Computed values

According to PBEsol, V8O (P4_2/mnm) has a mean atomic volume of 12 Å3/atom.

According to r2SCAN+rVV10, the Ru2Si (001) surface (C2/m) (slab thickness = 10.8 Å) (remark: doubtful: it includes the strain energy of another functional's geometry) has a surface energy of 3.0 J/m².